Computed values

* Gd₃NbO₇ (010) (Cmcm)/PbTe (100) (Fm3̄m) heterostructure: r2SCAN+rVV10 with HSE06 band edges (remark: 4f levels left out) barrier height for holes going from Gd₃NbO₇ to PbTe -1.81 eV, barrier height for electrons going from PbTe to Gd₃NbO₇ 2.06 eV
* film of MoP₂ (010) (Cmc2₁) on Al (100) (Fm3̄m): r2SCAN+rVV10 work of separation 1.64 J/m², shortest nearest-neighbour distance across the interface 2.35 angstrom, interfacial contact potential 0.629 eV
* Sn₂S₃ (001) (Pnma)/SiO₂ (011̄1) (P3₂21) heterostructure: r2SCAN+rVV10 with HSE06 band edges barrier height for holes going from Sn₂S₃ to SiO₂ 3.38 eV, barrier height for electrons going from SiO₂ to Sn₂S₃ -3.26 eV
* R-3m BaSiF6(10-10) on Ia-3 Sc2O3(100): r2SCAN+rVV10 with HSE06 band edges barrier height for holes going from BaSiF₆ to Sc₂O₃ -3.52 eV, barrier height for electrons going from Sc₂O₃ to BaSiF₆ 1.11 eV
* MgI₂/BiOI heterobilayer: r2SCAN+rVV10 interlayer binding energy 9.78 meV Å⁻², vdW gap width 3.84 angstrom, interfacial dipole shift 0.119 eV
* film of Ba₂PbO₄ (110) (I4/mmm) on GeO₂ (101̄0) (P3₁21): r2SCAN+rVV10 shortest nearest-neighbour distance across the interface 1.74 angstrom, interface dipole (ID) -1.71 eV
* amorphous Al0.7B0.3O1.5 on GaN: dielectric-dependent PBE0 (remark: a learned potential made the glass) calculated Eg,ins 8.16 eV
* AlSb (110) (F4̄3m)/AlP (110) (F4̄3m) heterostructure: r2SCAN+rVV10 with HSE06 band edges barrier height for holes going from AlSb to AlP 1.16 eV, barrier height for electrons going from AlP to AlSb 0.450 eV